Simulation summary

Compound, Symmetry, System, Method, Remark, Result
Cr at the Σ7 symmetric tilt grain boundary of bcc Mo with boundary plane (321) and tilt axis [-111], -, "most open Mo substitutional site, solute coverage 1/0.93 nm⁻²", DFT (r2SCAN), this method missed its lab check, segregation energy from substitutional solution in bulk molybdenum (negative when the solute is bound) 0.12 eV
"(OH + H)/Ge(100)-(2×1) (one pair on each dimer, every OH on the same side of the row)", -, "etch step (*Ge)2(*GeH)Ge(OH) + HCl(g) → (*Ge)2GeCl(OH) + *GeH2 (HCl breaking the Ge-Ge dimer bond), Ge site (starting bonds O 1.80, Ge 2.44, Ge 2.45, Ge 2.51 Å) whose 2.51 Å bond is broken, cell area 1.28 nm²", HSE06-D3(BJ)//r²SCAN+rVV10, "its k-points omit Γ, so the gap may be too wide", "theoretical pre-reaction bandgap of the thin slab with surface states 1.77 eV; slab valence band maximum (VBM) including surface states, relative to vacuum, before reaction -5.32 eV; lowest unoccupied orbital energy of the initial slab on the absolute vacuum scale -3.55 eV; theoretical thin-slab band gap including surface states at the transition state 1.72 eV; theoretical thin-slab band gap including surface states with the products adsorbed 1.85 eV"
the aqueous reaction NH2OH + SiH(OH)(GeH3)2 → SiH(OH)(GeH3)(ONH2) + GeH4, -, "undissociated molecules at 1 mol/L in pure water, no explicit solvent", ωB97M-V/SMD//B3LYP-D4, checked against only a few measurements, "ΔG at 25 °C -86.0 kJ mol⁻¹; reaction energy (electronic, no ZPE or thermal corrections) -82.3 kJ mol⁻¹"
"hexagonal La2O3(0001), clean at the outset, after O→F exchange of 5.8 O per nm² with 2 F per O removed", -, 1.20 nm² slab cell, RPBE//r²SCAN+rVV10, "a rebuilt layer, which a real surface needn't reach; the slab may be too thin", "change in vacuum level on surface modification, aligned to the potential in the slab interior -0.21 eV"
a Si dangling bond (backed by three Si) near the interface of SiO2 on Si(001) (model 3), -, "0.8 Å into the Si from interface 2, total charge 0, reaction: Si• + NH3 → Si-NH2 + H", hybrid DFT (HSE06), "one path at one site in one model; the bonds that change differ from those named; the released atom ends up bonded, not free; the products have a lower arrangement; not checked against measurements", energy of the final state with respect to the neutral dangling bond plus free NH3 0.70 eV
cubic C, Fd-3m, "oxygen–tin defect pair (O_{C}–Sn_{C}), lowest formation energy configuration for each q", DD-r²SCAN, -, "P_min (q = 0), lowest principal value of the elastic dipole tensor Pij (P > 0 for expansion) 25.0 eV; second-largest principal component of the elastic dipole tensor for charge state 0 (positive if the defect expands the lattice) 50.3 eV; largest eigenvalue of the defect force-dipole tensor at charge 0 (positive when the defect expands the lattice) 82.5 eV"
reaction Al(C2H5)3* → Al(C2H5)2* + C2H5* on Al-terminated γ-TiAl(110) precovered with 6.6 C2H5 per nm², -, slab cell with a surface area of 1.37 nm², harmonic transition-state theory on rev-vdW-DF2, "this method missed its lab check on clean surfaces' barriers; the surface itself rearranges; an adsorbed state may be short-lived; the barrier may be too high, as the path starts above the reactants' lowest state; the saddle has no imaginary mode on a rigid slab; the layer rearranges into a higher form than its reference, and a lower one may exist; may include a further rebuilding of the surface; may be too fast, as any rise to the separated fragments isn't counted", log10 of the rate constant of the forward reaction in s⁻¹ at 200 °C -24.0; log10 of the rate constant of the forward reaction in s⁻¹ at 300 °C -18.3; log10 of the rate constant of the forward reaction in s⁻¹ at 400 °C -14.2
inward migration of hydrogen at the Al/Rh-terminated (110) surface of RhAl, -, "adsorbed hydrogen at 10.6 atoms per nm² (8 per cell), only the most loosely bound atom below the surface, moving from its most favorable site at most 2.15 Å deep to the most favorable one between 2.15 and 4.3 Å deep", r²SCAN+rVV10 on rescaled rev-vdW-DF2 geometries, "not checked against measurements; not the effective barrier, as the route passes a lower minimum that would trap the atom", "energy of the saddle point relative to the starting site, without zero-point energy 0.51 eV"
amorphous In-Ga-Zn-O (In:Ga:Zn = 10:1:1), -, "O atom (bonded to 4 In; 3.70 Å from the defect) at interstitial H (charge -1; as a hydroxyl; nearest metals In at 2.7 Å, In at 2.8 Å, Zn at 2.9 Å, In at 3.2 Å and In at 3.3 Å)", DFT (r2SCAN), "not checked against measurements; a learned potential made the glass; it may ionize in a larger cell; metals trap two of the electrons, and in HSE06 such forms are almost never as stable as charge +1; without the cell's charged background, about 0.2 eV higher per unit of positive charge; with the core hole its sign may differ", initial-state O 1s core-level binding energy shift relative to the O average in the defect-free film 0.15 eV; initial-state chemical shift of the O 1s XPS binding energy from the same atom's defect-free value 0.05 eV
gas-phase dissociative electron attachment e⁻ + Pt(CO)3(SMe2) → Pt(CO)2(SMe2)⁻ + CO, -, -, PBE0-D3(BJ)//ωB97X-D3(BJ), not checked against measurements, thermochemical onset at 0 K 0.26 eV
reaction Si3H8* → SiH3SiHSiH3* + H* on Si-terminated IrSi(011) (axes b < a < c) precovered with 2.5 CH2CHCH2 per nm², -, slab cell with a surface area of 1.57 nm², rev-vdW-DF2, "the layer rearranges into a higher form than its reference, and a lower one may exist", "transition-state Si–H bond length for the bond being broken 1.60 Å; absolute value of the transition-state imaginary frequency, frozen slab 155 1/cm; transition-state net Bader charge of the adsorbate -0.08 e; zero-point energy correction to the forward activation energy -0.08 eV"
HfO4Zr, Pc, "silicon–vacancy defect pair (Si_{Hf}–V_{O}), O site, 2 Hf + 1 Zr neighbours at a mean 2.11 Å, net moment 1 μB at charge +1 and 0 μB at charge 0, metastable form at charge +1", DFT (r2SCAN), it has rearranged away from the named sites; one charge is never the lowest (negative U); such energies were too low in their lab check, "Eem for electron capture at q = +1 (vertical, if radiative) 1.05 eV; optical ionization energy (vertical) for electron detrapping from charge 0 3.77 eV"
FE Hf0.5Zr0.5O2(111) (Pca2_1) between (111)-oriented iridium plates with no voltage across them, -, "6 cation planes thick, ordered alloy, fcc Ir strained to fit the film, abrupt single-domain model, polarization counted from cubic fluorite, polarized from bottom to top, with one O vacancy just under cation plane 2 from the bottom (by its place in the cubic fluorite), on a site that is threefold in the bulk, one per 45 Å², neutral cell, planes counted from the interface that the polarization points away from", r²SCAN+rVV10, not checked against measurements; the defect may be spread over several sites, local cation–anion polar displacement normal to the interface at cation plane 1 -0.19 Å; local cation–anion polar displacement normal to the interface at cation plane 2 0.17 Å; local cation–anion polar displacement normal to the interface at cation plane 3 0.17 Å; local cation–anion polar displacement normal to the interface at cation plane 4 0.19 Å; local cation–anion polar displacement normal to the interface at cation plane 5 0.18 Å; local cation–anion polar displacement normal to the interface at cation plane 6 0.25 Å
SiCl3 adsorbed on the Si-terminated TaSi2(10-12) surface precovered with 7.9 Si atoms/nm², -, slab cell with a surface area of 1.53 nm², r²SCAN+rVV10//rev-vdW-DF2, the same calculation in rev-vdW-DF2 missed its lab check on clean surfaces, "ΔEf (vs. HCl(g), SiH4(g), H2(g)) -3.13 eV; change in adsorption energy relative to the clean surface (positive = weaker binding) 0.23 eV"
amorphous WO3, -, "reaction W-O + HCl → W-Cl + H-O of one molecule with one W-O bond, at one 1.7 Å bond picked for a low transition state, with the attacked W bonded to 5 O, and the leaving O to 1 W, with the molecule beside it, before it reacts", r²SCAN+rVV10, "a learned potential made the glass; its cells are open ones, with large voids", d(W–O) between the attacked and leaving atoms 1.70 Å; r(W_attacked–Cl_molecule) 3.11 Å; interatomic distance between the reacting molecule's Cl and the migrating H 1.29 Å; leaving O–transferred H separation 3.15 Å
α-Ga2O3 (R-3c) containing 2.6×10²¹ cm⁻³ substitutional F on O sites (4.17% site fraction), -, "periodic dopants in charge state q = 0, undoped lattice parameters from r2SCAN, w/o SOC", HSE06 on r²SCAN geometries, not checked against measurements, Fermi level relative to the conduction band minimum of the undoped host at the same electron concentration with a jellium background 1.926 eV